Computed values

At the r2SCAN+rVV10 level, K2Yb7 (P-3m1) shows an enthalpy of formation of 0.11 eV/atom. At the r2SCAN level, CsV$_4$C$_4$ (Cmmm, orthorhombic) (remark: the magnetic order is undecided) shows a maximum on-site magnetic moment of 0.29 μB, a magnetic polarization J of 0.11 T, a modulus of the electron spin polarization P(E$_F$) of 9 % and an energy change from FM to the most stable non-FM ordering of -1 meV per magnetic atom. According to HSEsol, RbKNaTlF6 (P21) has an enthalpy of formation of -2.50 eV/atom. In the lab, Ba2BiInS5 (Cmc21) shows an optical gap of 1.55 eV (powder, 298 K, diffuse reflectance). At the HSE06 level, Ba2BiInS5 (Pnma) shows a calculated energy band gap of 2.92 eV. At the r2SCAN level, Hf$_2$In$_2$N (P$\bar{3}$m1, trigonal) shows an enthalpy of formation of -0.82 eV/atom. At the r2SCAN level, the (001) surface of ThAs$_2$ (thorium diarsenide) (P2$_1$/m, monoclinic) (remark: on (001), N next to Th, H to As) shows an adsorption energy ΔE$_{ads}$ of NH$_3$ dissociated into neighboring fragments, calculated with r2SCAN of 0.21 eV. At the HSE06 level, KAlSe$_2$ (I4/mcm, tetragonal) shows a mean atomic volume of 26.6 Å³/atom. According to r2SCAN, Ti$_5$Si$_3$Te (P2$_1$/c, monoclinic) has an area-weighted mean surface energy from the Wulff construction of 0.57 J/m², a Wulff area fraction of the main facet family of 77 %, a flatness of the Wulff construction of 6.03, a degree of elongation of the equilibrium particle shape of 1.03, a sphericity of the equilibrium crystal shape of 0.55 and a formation energy of a 5 nm nanoparticle of -0.669 eV/atom.